[MACE-MPA-0 (machine-learned potential)] AuCo4Ta (F-43m): volume = 12.7 Å³ per atom
[LDA] C16H11IO (P1) (remark: doubtful): mean electron mass = 5.08 electron masses
[r2SCAN+SOC] Ag8In3Sn (R3m): energy of formation = 0.06 eV per atom
[PBEsol+DMFT] Cr3NiP4 (Cc): largest lasting moment of a d shell in the paramagnet = 0.819 μB, largest instantaneous moment of a d shell = 2.064 μB, mass enhancement of the quasiparticles = 1.620